DFT results

* amorphous indium gallium oxide with an atomic In:Ga ratio of 2:1, O atom (bonded to 3 In and 1 Ga; 2.95 Å from the defect) at an O vacancy holding one H (charge -1; as H on metal; the missing O was bonded to 4 In; nearest metals In at 2.0 Å, In at 2.2 Å, In at 2.4 Å, In at 2.6 Å and Ga at 3.4 Å): LAK on r2SCAN geometries (remark: such values missed their lab check; a learned potential made the glass; it may ionize in a larger cell; metals trap two of the electrons, and in HSE06 such forms are almost never as stable as charge +1; includes a lasting rearrangement of the glass) C_Q(¹⁷O) 3.24 MHz
* amorphous In-Ga oxide (In:Ga = 1:5), O atom (bonded to 2 In and 2 Ga; 3.48 Å from the defect) at interstitial H (charge -1; as a hydroxyl; nearest metals Ga at 2.2 Å, Ga at 2.3 Å, Ga at 2.3 Å, Ga at 2.6 Å and Ga at 2.7 Å): HSE06 on r2SCAN geometries (remark: such values missed their lab check; a learned potential made the glass; metals trap two of the electrons, and in HSE06 such forms are almost never as stable as charge +1; includes a lasting rearrangement of the glass) C_Q(¹⁷O) 1.31 MHz
* amorphous In-Ga oxide (In:Ga = 1:2), O atom (bonded to 1 In and 2 Ga; 3.87 Å from the defect) at an O vacancy holding one H (charge +1; as H on metal; the missing O was bonded to 3 Ga; nearest metals Ga at 1.7 Å, Ga at 1.9 Å, Ga at 2.2 Å, In at 3.2 Å and Ga at 3.7 Å): LAK on r2SCAN geometries (remark: such values missed their lab check; a learned potential made the glass; includes a lasting rearrangement of the glass) C_Q(¹⁷O) 4.95 MHz
* amorphous Ga-Zn oxide (Ga:Zn = 2:1), O atom (bonded to 3 Ga at 1.86 to 1.92 Å), defect-free, quenched sample 5: LAK on r2SCAN geometries (remark: such values missed their lab check; a learned potential made the glass) C_Q(¹⁷O) 4.97 MHz